[RPBE-D3//r2SCAN+rVV10] XeF₂-adsorbed hydroxylated wurtzite ZnO(0001) slab with 5.6 bridging OH/nm², coverage 0.92 × 10¹⁴ cm⁻², molecular state (remark: not checked against measurements; the slab has an unscreened polarization field; at best metastable, as a reacted form is lower in r2SCAN+rVV10): electronic adsorption energy ΔE_ads, exothermic negative = -0.42 eV